Computed values

[r²SCAN+D4] Cl₃Zr in C2/m: enthalpy of formation = -2.11 eV atom⁻¹; vs experiment: Cl3Zr (ZrI3 type): formation enthalpy -710 kJ/mol, or -1.84 eV/atom
[r2SCAN meta-GGA] Cr₅NaSe₈ in C2/m: largest atom-resolved magnetic moment = 3.42 μB, μ_0M_s = 0.60 T, absolute spin polarisation at the Fermi level = 92 %
[GGA-PBE] vacancy-ordered double perovskite Cs2PbCl6 in Fm-3m: net spin moment = 0.00 μB per atom
[r²SCAN+U] F₇MnRu in P3m1: cell volume per atom = 15.7 Å3/atom